Within PET-OMat-S (machine-learned potential), Mn2Pt3Zn (P-3m1) (remark: not the ground state) is found to have an elastic constant C11 of 240.9 GPa, an elastic constant C12 of 142.5 GPa, an elastic constant C13 of 95.03 GPa, an elastic constant C33 of 287.2 GPa and an elastic constant C44 of 2.00 GPa.

Ti2RuNiBi2 (I-42d) (+0.8% biaxial strain in the (001) plane) was studied in BLYP, where its calculated smallest direct gap equals 0.582 eV.

monoclinic Co3FeSe4S4 (C2/m) was studied in rVV10, where its formation energy equals -0.3 eV per atom.

trigonal Zn3Se2Te (P31m) was studied in PET-OMAD-S (machine-learned potential), where its elastic constant C44 equals 21.31 GPa, its Poisson's ratio (Hill average) equals 0.303, its longitudinal speed of sound in a polycrystal equals 4.052 km/s, its transverse speed of sound in a polycrystal equals 2.154 km/s and its elastic Debye temperature equals 247.8 K.

Within GGA-PBEsol, Hg3S2Se (R3m) is found to have an elastic constant C44 of 12.73 GPa, a Poisson's ratio (Hill average) of 0.378, a longitudinal speed of sound in a polycrystal of 3.135 km/s, a transverse speed of sound in a polycrystal of 1.387 km/s and an elastic Debye temperature of 156.3 K.

Within r²SCAN, triclinic WTi2 intermetallic (P-1) is found to have a calculated band gap of 0.0 eV.

TmMg3 (Pm-3m) was studied in PBEsol+SOC, where its net magnetic moment equals 0.3 μB per atom.

Within MEAM (force field), tetragonal MnCoFe2 intermetallic (P4/mmm) (+0.75% uniaxial strain parallel to [001]) is found to have a volume of 12 Å³ per atom.

Y2InGa2P5 (I4mm) was studied in GGA-PBEsol, where its formation energy equals -0.6 eV per atom.

tetragonal Ba2PdAu3Ga4 intermetallic (P-4m2) was studied in HSE, where its bulk modulus equals 64 GPa.

hexagonal dinickel germanide (P-62m) (biaxially strained by +2% in the (0001) plane) was studied in r²SCAN, where its calculated band gap equals 0.0 eV.

Within r2SCAN+D3(BJ), orthorhombic C4H6I2N2Zn (Cmcm) (P = 2 GPa) is found to have a lowest optical phonon at the zone centre (negative if imaginary) of -223.4 cm⁻¹.